Simulation summary

ScCo2Zr (Fm-3m)
functional: v2-sregTM
total magnetic moment per atom: 0.3 μB per atom